{"formula": "tetragonal Mg2 N4 Si1 Sn1", "sg": "I-4, tetragonal", "case": "neutral antisite Mg on the Si sublattice, 40-atom supercell", "xc": "DFT (PBEsol)", "mean outward shift of the defect site's first shell of neighbours [Å]": 0.267, "largest shift of a host atom [Å]": 0.268}
{"formula": "rhombohedral S3 Sn1 Zn1", "sg": "R3c, rhombohedral", "case": "neutral Zn vacancy defect, 30-atom supercell", "xc": "DFT (PBE)", "mean outward shift of the defect site's first shell of neighbours [Å]": 0.009, "largest shift of a host atom [Å]": 0.189}
{"formula": "In2Ga2As3Sb", "sg": "P3m1", "case": "neutral In vacancy (next to 1 As and 3 Sb), 32-atom cell", "xc": "rev-vdW-DF2", "mean outward shift of the defect site's first shell of neighbours [Å]": -0.497, "largest shift of a host atom [Å]": 0.533}
{"formula": "K3TaSb2O9", "sg": "P-3m1", "case": "neutral O vacancy (next to 1 Sb and 1 Ta), 30-atom cell", "xc": "DFT-LDA", "mean outward shift of the defect site's first shell of neighbours [Å]": 0.022, "largest shift of a host atom [Å]": 0.329}
{"formula": "cubic As1 Fe1 Si1", "sg": "F-43m, cubic", "case": "neutral antisite As on the Si sublattice, 24-atom supercell", "xc": "DFT (PBEsol)", "mean outward shift of the defect site's first shell of neighbours [Å]": 0.009, "largest shift of a host atom [Å]": 0.051}
{"formula": "trigonal Hf1 S3 Se1 Zr1", "sg": "P3m1, trigonal", "case": "neutral S vacancy defect (site 3 of 6), 36-atom supercell", "xc": "PBE+D3(BJ)", "mean outward shift of the defect site's first shell of neighbours [Å]": 0.285, "largest shift of a host atom [Å]": 0.300}
{"formula": "tetragonal Ge1 O4 Si1", "sg": "P-421m, tetragonal", "case": "neutral O vacancy defect (next to 2 Ge and 1 Si), 24-atom supercell", "xc": "DFT (PBE)", "mean outward shift of the defect site's first shell of neighbours [Å]": -0.172, "largest shift of a host atom [Å]": 0.623}
{"formula": "SnSi7", "sg": "P3m1", "case": "neutral Si vacancy (site 6 of 7), 32-atom cell", "xc": "DFT (PBEsol)", "mean outward shift of the defect site's first shell of neighbours [Å]": -0.577, "largest shift of a host atom [Å]": 2.110}
{"formula": "rhombohedral Cd1 Mg1 O6 Sn2", "sg": "R3, rhombohedral", "case": "neutral Mg vacancy defect, 40-atom supercell", "xc": "DFT (PBEsol)", "mean outward shift of the defect site's first shell of neighbours [Å]": 0.120, "largest shift of a host atom [Å]": 0.151}
{"formula": "monoclinic C4 Ge1 Si5", "sg": "Cm, monoclinic", "case": "neutral Si vacancy defect (site 3 of 5), 30-atom supercell", "xc": "r2SCAN meta-GGA", "mean outward shift of the defect site's first shell of neighbours [Å]": 0.280, "largest shift of a host atom [Å]": 0.371}
{"formula": "fcc Ir", "sg": "Fm-3m", "case": "neutral Ir vacancy, 27-atom cell", "xc": "r2SCAN meta-GGA", "mean outward shift of the defect site's first shell of neighbours [Å]": -0.031, "largest shift of a host atom [Å]": 0.031}
{"formula": "rhombohedral In1 N5 Sc4", "sg": "R-3m, rhombohedral", "case": "neutral N vacancy defect (site 3 of 3), 30-atom supercell", "xc": "DFT (PBEsol)", "mean outward shift of the defect site's first shell of neighbours [Å]": 0.094, "largest shift of a host atom [Å]": 0.095}
{"formula": "WRuIr2O8", "sg": "Cmmm", "case": "neutral O vacancy (next to 1 Ir, 1 Ru and 1 W), 24-atom cell", "xc": "DFT (PBE)", "mean outward shift of the defect site's first shell of neighbours [Å]": -0.153, "largest shift of a host atom [Å]": 0.547}
{"formula": "rhombohedral Au1 Cr1 O2", "sg": "R-3m, rhombohedral", "case": "neutral O vacancy defect, 28-atom supercell", "xc": "DFT (PBE)", "mean outward shift of the defect site's first shell of neighbours [Å]": -0.245, "largest shift of a host atom [Å]": 0.957}
{"formula": "trigonal C2 Na2 Pd1", "sg": "P-3m1, trigonal", "case": "neutral antisite Pd on the Na sublattice, (0001) biaxial strain ε = -2% (indexed on the ordered crystal's axes), 30 atoms per cell", "xc": "DFT (PBEsol)", "mean outward shift of the defect site's first shell of neighbours [Å]": -0.332, "largest shift of a host atom [Å]": 0.346}
{"formula": "orthorhombic Ge1 O8 Si3", "sg": "Cmmm, orthorhombic", "case": "neutral antisite Si on the Ge sublattice, 48-atom supercell", "xc": "DFT (PBE)", "mean outward shift of the defect site's first shell of neighbours [Å]": -0.074, "largest shift of a host atom [Å]": 0.081}
{"formula": "rhombohedral C1 Hf1 N1 Zr1", "sg": "R3m, rhombohedral", "case": "neutral Zr vacancy defect, 28-atom supercell", "xc": "r2SCAN meta-GGA", "mean outward shift of the defect site's first shell of neighbours [Å]": 0.116, "largest shift of a host atom [Å]": 0.135}
{"formula": "MgCu2-type CaAl2", "case": "neutral Ca vacancy defect, 24-atom supercell", "xc": "r2SCAN meta-GGA", "mean outward shift of the defect site's first shell of neighbours [Å]": -0.015, "largest shift of a host atom [Å]": 0.200}
{"formula": "cubic Au7 Cr1", "sg": "Fm-3m, cubic", "case": "neutral antisite Au on the Cr sublattice, 32-atom supercell", "xc": "DFT (PBEsol)", "mean outward shift of the defect site's first shell of neighbours [Å]": 0.032, "largest shift of a host atom [Å]": 0.032}
{"formula": "Hg3Zn2CdS3Se3", "sg": "P31m", "case": "neutral S-on-Se antisite, 36-atom cell", "xc": "r2SCAN meta-GGA", "mean outward shift of the defect site's first shell of neighbours [Å]": -0.086, "largest shift of a host atom [Å]": 0.095}
{"formula": "2H-MoS2", "sg": "P63/mmc", "case": "neutral Mo vacancy, 24-atom cell", "xc": "rev-vdW-DF2", "mean outward shift of the defect site's first shell of neighbours [Å]": -0.008, "largest shift of a host atom [Å]": 0.033}
{"formula": "orthorhombic Cd3 Te4 Zn1", "sg": "Amm2, orthorhombic", "case": "neutral Zn vacancy defect, 32-atom supercell", "xc": "r2SCAN meta-GGA", "mean outward shift of the defect site's first shell of neighbours [Å]": -0.077, "largest shift of a host atom [Å]": 0.143}
{"formula": "monoclinic In4 S1 Te5", "sg": "Cm, monoclinic", "case": "neutral Te vacancy defect (site 3 of 3), 30-atom supercell", "xc": "r2SCAN meta-GGA", "mean outward shift of the defect site's first shell of neighbours [Å]": -0.475, "largest shift of a host atom [Å]": 0.629}
{"formula": "delafossite AgAlO2", "sg": "R-3m", "case": "neutral Ag vacancy, 28-atom cell", "xc": "r2SCAN meta-GGA", "mean outward shift of the defect site's first shell of neighbours [Å]": 0.039, "largest shift of a host atom [Å]": 0.048}